r2SCAN run on LaC (C2/m) finished: Drude plasma energy ħΩ_p = 2.66 eV, vF,rms = 3.68 ×10⁵ m/s, electrical resistivity times electron MFP = 27.1 ×10⁻¹⁶ Ω m², minimum plasma frequency = 2.40 eV, maximum plasma energy ħω_p = 3.12 eV, figure of merit ρλ along the optimal transport axis = 21.3 ×10⁻¹⁶ Ω m²
r2SCAN run on Y5FeAg2 (Pbam) finished: Drude plasma energy ħΩ_p = 2.05 eV, vF,rms = 2.23 ×10⁵ m/s, electrical resistivity times electron MFP = 28.2 ×10⁻¹⁶ Ω m², minimum plasma frequency = 1.49 eV, maximum plasma energy ħω_p = 2.55 eV, figure of merit ρλ along the optimal transport axis = 19.3 ×10⁻¹⁶ Ω m²
r2SCAN run on CuNiBaGe₂ (I4̄m2) finished: Drude plasma energy ħΩ_p = 4.60 eV, vF,rms = 5.47 ×10⁵ m/s, electrical resistivity times electron MFP = 13.2 ×10⁻¹⁶ Ω m², minimum plasma frequency = 3.29 eV, maximum plasma energy ħω_p = 5.13 eV, figure of merit ρλ along the optimal transport axis = 10.5 ×10⁻¹⁶ Ω m²
r2SCAN run on In₂Hf₅C₃ (R3̄m) finished: Drude plasma energy ħΩ_p = 3.72 eV, vF,rms = 6.28 ×10⁵ m/s, electrical resistivity times electron MFP = 23.4 ×10⁻¹⁶ Ω m², minimum plasma frequency = 1.34 eV, maximum plasma energy ħω_p = 4.45 eV, figure of merit ρλ along the optimal transport axis = 16.5 ×10⁻¹⁶ Ω m²
r2SCAN run on ordered Hf₀.₇₅Ti₀.₂₅Zn₂ (P3m1) finished: Drude plasma energy ħΩ_p = 2.62 eV, vF,rms = 3.55 ×10⁵ m/s, electrical resistivity times electron MFP = 26.6 ×10⁻¹⁶ Ω m², minimum plasma frequency = 1.67 eV, maximum plasma energy ħω_p = 2.99 eV, figure of merit ρλ along the optimal transport axis = 20.9 ×10⁻¹⁶ Ω m²
r2SCAN run on ordered Ba₀.₇₅Sr₀.₂₅Al₂ (R3m) finished: Drude plasma energy ħΩ_p = 4.55 eV, vF,rms = 6.37 ×10⁵ m/s, electrical resistivity times electron MFP = 15.8 ×10⁻¹⁶ Ω m², minimum plasma frequency = 4.32 eV, maximum plasma energy ħω_p = 4.67 eV, figure of merit ρλ along the optimal transport axis = 15.1 ×10⁻¹⁶ Ω m²
r2SCAN run on PdCu2Zn6 (P-62m) finished: Drude plasma energy ħΩ_p = 7.39 eV, vF,rms = 9.86 ×10⁵ m/s, electrical resistivity times electron MFP = 9.77 ×10⁻¹⁶ Ω m², minimum plasma frequency = 6.39 eV, maximum plasma energy ħω_p = 7.84 eV, figure of merit ρλ along the optimal transport axis = 9.38 ×10⁻¹⁶ Ω m²
r2SCAN run on Ir₂Ni₅Mo₂ (P1̄) finished: Drude plasma energy ħΩ_p = 3.18 eV, vF,rms = 2.38 ×10⁵ m/s, electrical resistivity times electron MFP = 12.9 ×10⁻¹⁶ Ω m², minimum plasma frequency = 2.92 eV, maximum plasma energy ħω_p = 3.42 eV, figure of merit ρλ along the optimal transport axis = 11.5 ×10⁻¹⁶ Ω m²
r2SCAN run on Ru₃Sm₂Ge₅ (Ibam) finished: Drude plasma energy ħΩ_p = 1.44 eV, vF,rms = 3.39 ×10⁵ m/s, electrical resistivity times electron MFP = 88.1 ×10⁻¹⁶ Ω m², minimum plasma frequency = 0.86 eV, maximum plasma energy ħω_p = 1.89 eV, figure of merit ρλ along the optimal transport axis = 56.6 ×10⁻¹⁶ Ω m²
r2SCAN run on Sn₃Ir₄La₂Sb (P4̄m2) finished: Drude plasma energy ħΩ_p = 3.24 eV, vF,rms = 4.77 ×10⁵ m/s, electrical resistivity times electron MFP = 23.0 ×10⁻¹⁶ Ω m², minimum plasma frequency = 1.39 eV, maximum plasma energy ħω_p = 3.84 eV, figure of merit ρλ along the optimal transport axis = 16.4 ×10⁻¹⁶ Ω m²
r2SCAN run on CdAuYb (Pnma) finished: Drude plasma energy ħΩ_p = 3.49 eV, vF,rms = 3.93 ×10⁵ m/s, electrical resistivity times electron MFP = 17.2 ×10⁻¹⁶ Ω m², minimum plasma frequency = 3.26 eV, maximum plasma energy ħω_p = 3.85 eV, figure of merit ρλ along the optimal transport axis = 13.5 ×10⁻¹⁶ Ω m²
r2SCAN run on Hf₃Ag₃S₈ (R3̄m) finished: Drude plasma energy ħΩ_p = 1.65 eV, vF,rms = 2.44 ×10⁵ m/s, electrical resistivity times electron MFP = 46.4 ×10⁻¹⁶ Ω m², minimum plasma frequency = 1.49 eV, maximum plasma energy ħω_p = 1.94 eV, figure of merit ρλ along the optimal transport axis = 36.9 ×10⁻¹⁶ Ω m²